DFT (r2SCAN) gives SnAg2BaS2Se2 (space group C2, #5) a formation enthalpy of -0.91 eV/atom.
hybrid DFT (HSE06) gives SnPd2 (space group P-62m, #189) a formation enthalpy of -0.74 eV/atom.
PET-OMat-S+D3(BJ) (machine-learned potential) gives Sn3Se2S4 (space group P-1) a formation enthalpy of -0.49 eV/atom.
rev-vdW-DF2 gives Mo4Se3Te5 (space group Cm, #8) a formation enthalpy of -0.37 eV/atom.
OFR2 gives Ni4LaSi2 (space group I4/mcm, #140) (remark: doubtful: it includes the strain energy of another functional's geometry) a formation enthalpy of -0.59 eV/atom.
DFT (PBEsol) predicts that CuIr (space group C2/m, #12) has a formation enthalpy of 0.17 eV/atom.
MACE-MPA-0 (machine-learned potential) predicts that Ag3O (space group P-31m, #162) has a formation enthalpy of -0.09 eV/atom.
r²SCAN+SOC predicts that VTi3C2Sb2 (space group P3m1, #156) (remark: doubtful: it includes the strain energy of another functional's geometry) has a formation enthalpy of -0.71 eV/atom.
r²SCAN+rVV10 predicts that In4Au8Zr7Hf (space group Amm2, #38) has a formation enthalpy of -0.61 eV/atom.
DFT (r2SCAN) gives Ni4La6N6Sb3P (space group Amm2, #38) a formation enthalpy of -1.04 eV/atom.
LDA+SOC predicts that Pt3PdSe8 (space group R-3, #148) (remark: doubtful: it includes the strain energy of another functional's geometry) has a formation enthalpy of -0.26 eV/atom.
vdW-DF-cx predicts that Sc2As (space group P4/nmm, #129) (remark: doubtful: it includes the strain energy of another functional's geometry) has a formation enthalpy of -1.04 eV/atom.
DFT (r2SCAN) predicts that KHBr2 (space group P63/mmc, #194) has a formation enthalpy of -1.20 eV/atom.
DFT (r2SCAN) gives SnMgLi2S4 (space group Pc, #7) a formation enthalpy of -1.24 eV/atom.
PET-OMat-S (machine-learned potential) gives In4Cu4Bi3Sb (space group P-43m) a formation enthalpy of 0.07 eV/atom.
DFT (r2SCAN) gives NbFePbBaO6 (space group F-43m, #216) a formation enthalpy of -2.44 eV/atom.